| Crystal | Case | Theory | Remark | Reaction threshold energy from thermochemistry at 0 K [eV] |
|---|---|---|---|---|
| gas-phase dissociative electron attachment e⁻ + Co(acac)3 → Co(acac)2 + acac⁻ | acac: acetylacetonato | PBE0-D3(BJ)//ωB97X-D3(BJ) | not checked against measurements | -1.11 |